formula  space group  system  method  remark  computed band gap [eV]  experimental value
MgSeTe<sub>5</sub>Zn<sub>5</sub>  P3m1  -  SCAN0  -  3.13  -
ordered In<sub>0.5</sub>Al<sub>0.5</sub>Cl<sub>3</sub>  C2  uniaxial [100] strain of +1%  HSE06+D3  -  5.27  -
As<sub>4</sub>Te<sub>3</sub>  R-3m  -  r2SCAN+D4  -  0.00  -
C2H2Cl4  P21/c  at 1 GPa  MN12-SX  -  6.66  -
Sn3Ge2  Cm  +3.6% shear strain between [100] and [010]  GGA-PBEsol  -  0.00  -
ordered InP<sub>0.375</sub>Sb<sub>0.625</sub>  Cm  Cm-type order, 42% pairs of dissimilar atoms  r²SCAN  doubtful: the gap is so narrow that the bands may be crossed or inverted  0.04  -
Co<sub>6</sub>GaMn<sub>5</sub>  Cmmm  -  HSEsol  doubtful: the cell isn't fully relaxed  0.00  -
ordered GeTe<sub>0.5</sub>S<sub>1.5</sub>  C2  -  HSE  -  2.62  -
N<sub>3</sub>Sr<sub>3</sub>V  Cmcm  -  HSE  -  1.80  -
AgAsCa  P6<sub>3</sub>mc  -  N12-SX  -  0.42  -
Al<sub>2</sub>PtRu  P4/mmm  -  GGA-PBEsol  -  0.00  -
ordered Sn<sub>1.5</sub>Si<sub>1.5</sub>C<sub>2</sub>  Imm2  -  vdW-DF2  -  0.00  -
PtS<sub>4</sub>Ta  P2/m  -  HSE03  -  0.00  -
stannite copper cadmium germanium selenide  I-42m  biaxial ε<sub>∥</sub> = +2%, (001) plane  HSE  -  0.71  unstrained Cu2CdGeSe4 (α, stannite type, I-42m): band gap 1.2 eV
alpha-KrF2  I4/mmm  at 2 GPa  vdW-DF2  -  3.19  -
Ca<sub>2</sub>HfO<sub>6</sub>Ti  P4/mbm  -  GW (G0W0@r2SCAN)  -  4.13  -
Al<sub>5</sub>Cu<sub>4</sub>  P-1  -  GGA-PBEsol  -  0.00  -
GeLaMn  P4/nmm  uniaxial [001] strain of +2%  HSE  -  0.00  -
Au<sub>2</sub>PbSn<sub>3</sub>Sr<sub>3</sub>  P1  Cm-type order, 33% pairs of dissimilar atoms  optB88-vdW  -  0.00  -
Ca<sub>3</sub>LaRh<sub>4</sub>Sn<sub>8</sub>  Cm  under 3 GPa pressure  HISS  -  0.00  -
Al<sub>3</sub>In<sub>4</sub>N<sub>2</sub>Sb<sub>5</sub>  R3m  -  GGA-PBEsol  -  0.00  -
ErLiS<sub>2</sub>  R-3m  -  HSE  -  2.67  -
Cu<sub>4</sub>NbTi<sub>4</sub>W<sub>3</sub>  Pmm2  -  GGA-PBEsol  -  0.00  -
AlC<sub>2</sub>GeMo<sub>4</sub>  P-6m2  biaxial ε<sub>∥</sub> = +1.2%, (10-10) plane  HSEsol  -  0.00  -